With DD-PBE0, we obtain for F on O's site in amorphous InGaZnO4 (cooled at 3 K/ps) (at an O site originally bonded to Ga at 1.82 Å, Zn at 1.91 Å, In at 2.07 Å) (remark: a learned potential made the glass; not checked against measurements; one site in one model; the ion has left its site, so it's more like an interstitial near a neutral vacancy; includes a lasting rearrangement of the glass) a (-1/+1) charge transition level below the CBM of -0.07 eV.

Calculations on an I atom (bonded to Hf; I-Hf 2.82 Å; one of 2 alike) of intact adsorbed HfI4 on amorphous SiO2 with a surface OH density of 4.1 nm⁻² (0.69 nm⁻² coverage) with PBEsol ΔSCF on r2SCAN+rVV10 geometries (remark: its lab check passed, but had no case like this; one small patch, and a learned potential made the glass; the surface is metastable, as it has a lower form) yield a binding energy Eb of the iodine 3d5/2 level with respect to the vacuum level of the surface without adsorbates (calibrated to one measured line) of 624.21 eV.